Computed values

Calculations on the O_i–N_Si complex in diamond cubic silicon (space group Fd-3m) (C1-symmetric defect with net charge -1) with HSE06 at r2SCAN's lattice yield an average distance between the defect O and its 2 neighbouring Si atoms in a supercell of 64 lattice sites sampled at a single k-point of 1.625 angstrom and an average distance between the defect N and its 3 neighbouring Si atoms in a supercell of 64 lattice sites sampled at a single k-point of 1.806 angstrom.
With r²SCAN, we obtain for O on N's site next to P on Si's site in β-Si3N4 (space group P63/m) (charge 0, Cs symmetry) a ⟨d(O–Si)⟩ over 2 Si neighbors of the defect O of 1.639 angstrom and a total magnetic moment (spin contribution) of 0 μ_B.
Calculations on the O_C–Ga_Si complex in 4H-silicon carbide (space group P63mc) (4H polytype, -1 charge state, C1 symmetry) with HSE06 at r2SCAN's lattice (remark: the structure may be metastable in r2SCAN) yield a ⟨d(O–Si)⟩ over 2 Si neighbors of the defect O of 1.678 angstrom.